Calculated properties

When boron at a substitutional site adjacent to a silicon self-interstitial in diamond cubic silicon [Fd-3m, No. 227] (charge 0, spin 1/2, about Cs symmetry, nucleus: Si with 4 Si at 2.32 to 2.38 Å, 4.58 Å from the atom with the most spin) is calculated with HSE06 (remark: this charge is never the stable one; rough, as it's sensitive to the k-mesh; the isotropic part lacks core polarization), the isotropic ²⁹Si hyperfine coupling a is -3.52 MHz and the axial ²⁹Si hyperfine coupling b (A∥ = a + 2b) is -2.86 MHz.